* Ag3GaO5Si (#164): r2SCAN theoretical minimum vertical gap between the valence and conduction bands 1.35 eV
* Se6SnW2 (#166): r²SCAN+rVV10 theoretical minimum vertical gap between the valence and conduction bands 1.17 eV
* GaN6Nb3 (#1): r2SCAN theoretical minimum vertical gap between the valence and conduction bands 0.76 eV
* Fe3GaIr2O9 (P63/mcm): HSE06 theoretical minimum vertical gap between the valence and conduction bands 1.25 eV
* BF4OSb (#4): HSE06 theoretical minimum vertical gap between the valence and conduction bands 5.77 eV
* CuH9In4O12 (#1): HSE06 theoretical minimum vertical gap between the valence and conduction bands 2.76 eV, theoretical Eg (with SOC) 2.62 eV
* NbNi3O6 (#14): r²SCAN+U theoretical minimum vertical gap between the valence and conduction bands 1.33 eV
* Rb2HgP (R-3m): HSE06 theoretical minimum vertical gap between the valence and conduction bands 2.01 eV, theoretical Eg (with SOC) 1.79 eV
* famatinite (Cu3S4Sb): HSE06 theoretical minimum vertical gap between the valence and conduction bands 0.43 eV [experiment: band gap 0.74 eV (famatinite, 298 K)]
* LaCuO3 (Pm-3m): r²SCAN+U theoretical minimum vertical gap between the valence and conduction bands 1.04 eV
* KLi3O4Th (#62): r2SCAN theoretical minimum vertical gap between the valence and conduction bands 3.70 eV
* AgLa3O5 (#193): r2SCAN theoretical minimum vertical gap between the valence and conduction bands 2.52 eV
* Be2CdO3 (#167): r2SCAN theoretical minimum vertical gap between the valence and conduction bands 3.12 eV
* Ru2SrTe5 (#14): r2SCAN theoretical minimum vertical gap between the valence and conduction bands 0.98 eV
* CaRh2Se4 (#62): r2SCAN theoretical minimum vertical gap between the valence and conduction bands 0.74 eV
* Ba2FP (#62): r2SCAN theoretical minimum vertical gap between the valence and conduction bands 1.26 eV
* NiO3Zr (#63): r²SCAN+U theoretical minimum vertical gap between the valence and conduction bands 3.44 eV
* Ac2Ni3O9 (#197): HSE06 theoretical minimum vertical gap between the valence and conduction bands 2.33 eV
* K3Mg2Mn4Zn6P9 (Cm): r2SCAN theoretical minimum vertical gap between the valence and conduction bands 0.80 eV
* NbPaRb2S6 (#225): HSEsol theoretical minimum vertical gap between the valence and conduction bands 0.47 eV, theoretical Eg (with SOC) 0.40 eV, mass density 4.53 g/cm^3, formation energy ΔEcp relative to the most competing phases 120 meV/atom
* Bi2NiO5 (#19): r²SCAN+U+rVV10 theoretical minimum vertical gap between the valence and conduction bands 1.33 eV
* As8Be7Mg5 (#11): HSE06 theoretical minimum vertical gap between the valence and conduction bands 1.73 eV
* Al3InO6 (#15): r2SCAN theoretical minimum vertical gap between the valence and conduction bands 4.04 eV
* BaCaSn (#62): r²SCANh theoretical minimum vertical gap between the valence and conduction bands 0.91 eV, mass density 4.30 g/cm^3, formation energy ΔEcp relative to the most competing phases -62 meV/atom
* As2Rb6S4Se3Te (#11): HSE06 theoretical minimum vertical gap between the valence and conduction bands 2.65 eV, mass density 3.28 g/cm^3, formation energy ΔEcp relative to the most competing phases 23 meV/atom
* Co2MnO5(OH) (Pmn21): HSE06 theoretical minimum vertical gap between the valence and conduction bands 0.59 eV
* Al4C2Ge (#227): r2SCAN theoretical minimum vertical gap between the valence and conduction bands 0.79 eV
* bismuth diselenide (#12): HSE06 theoretical minimum vertical gap between the valence and conduction bands 1.60 eV
* Al2O6Se (#150): HSE06 theoretical minimum vertical gap between the valence and conduction bands 4.90 eV, mass density 4.79 g/cm^3
* LaN3Sc2 (#12): r2SCAN theoretical minimum vertical gap between the valence and conduction bands 0.53 eV
* Br8PmTa (#2): r2SCAN (remark: 4f levels left out) theoretical minimum vertical gap between the valence and conduction bands 2.27 eV
* ClSV (#109): HSE06 theoretical minimum vertical gap between the valence and conduction bands 2.03 eV